Within ωB97X-D3(BJ), the transition state of the gas-phase oxidative addition Rh(EtCp) + NH3 → RhH(EtCp)(NH2) (singlet reaction channel) is found to have an absolute value of the imaginary frequency of 1165 cm-1 and a Hirshfeld fragment charge (first reactant) of 0.09 e.

the elementary step TiHCl* → TiCl* + H* at the N/Ti-terminated (100) surface of TiN was studied in rev-vdW-DF2 (remark: this method puts whole depositions too far uphill), where its energy of reaction with all species adsorbed separately equals 1.38 eV.

wurtzite AlN doped with Si (6.25% of cation sites), charge-compensated by cation vacancies (2.08% of cation sites) ((0001) growth plane, -3% biaxial strain, one quasi-random Al44Si3N48 simulation cell, free of domain walls) was studied in PBEsol (remark: not checked against measurements), where its piezoelectric coefficient e33 equals 1.09 C m⁻², its piezoelectric coefficient e31 equals -0.78 C m⁻², its piezoelectric coefficient e15 equals -0.57 C m⁻² and its e31,f equals -1.06 C m⁻².

an isolated GaN(0001) slab of 3 cation planes built from the P6_3mc wurtzite phase (2×2 cell, with 1 × (N³⁻ added on the positive face and N³⁻ taken off on the negative face) per 35 Å² cell) was studied in r²SCAN+rVV10 (remark: not checked against measurements), where its average bond length of 3-fold coordinated N at the negative polar surface equals 1.86 Å and its mean Bader charge q_B of nitrogen with 3 cation neighbours at the negatively polarised face equals -1.49 e.

The reaction [C4H9O3P]H* + Ru(EtCp)(dmpd) → [C4H9O3P]Ru(EtCp)* + Hdmpd (Ru(EtCp)(dmpd) = (2,4-dimethylpentadienyl)(ethylcyclopentadienyl)ruthenium) at a full inhibitor layer of butylphosphonic acid (bound by BuPO3H2 + OH* → PC4H10O3* + H2O; 3.4 per nm²) on non-crystalline SiO2 with 4.1 surface OH groups per square nanometer (supercell area 1.45 nm², p_gas = 10 Pa) was studied in transition-state theory on rev-vdW-DF2//r²SCAN+rVV10 (remark: not checked against measurements; a higher saddle may lie on the way; an unconfirmed saddle; one patch of a glass that a learned potential made; the product can fall back, so it assumes a further step that takes 1 s; the separated products may be too high; the slab has a lower form; with estimated vibrations), where its base-10 logarithm of the per-site net rate in s⁻¹ at 150 °C, assuming no competing reactions equals -13.3, its base-10 logarithm of the per-site net rate in s⁻¹ at 250 °C, assuming no competing reactions equals -11.9 and its base-10 logarithm of the per-site net rate in s⁻¹ at 350 °C, assuming no competing reactions equals -10.4.

the dissociation of HCN* into CN* and H* on N-terminated ε-TaN(10-11) was studied in r²SCAN+rVV10//rev-vdW-DF2 (remark: not checked against measurements), where its energy of reaction with all species adsorbed separately equals 0.03 eV.

Within rev-vdW-DF2 on r²SCAN+rVV10 geometries, one lithium atom on an unsupported, defect-free monolayer of 1T-HfS2 (remark: the same calculation in r2SCAN+rVV10 missed its lab check) is found to have a depth of the deepest binding site below the free-atom energy (positive if bound) of 2.83 eV.

Within scalar-relativistic r²SCAN, an isolated pair of neutral N and Sc atoms (lowest electronic state found) is found to have an energy gap between the two lowest electronic configurations found at 0.1 Å of 0.16 eV, an energy gap between the two lowest electronic configurations found at 0.125 Å of 0.33 eV, an energy gap between the two lowest electronic configurations found at 0.15 Å of 0.81 eV, an energy gap between the two lowest electronic configurations found at 0.2 Å of 1 eV, an energy gap between the two lowest electronic configurations found at 0.4 Å of 0.95 eV and an energy gap between the two lowest electronic configurations found at 0.45 Å of 0.83 eV.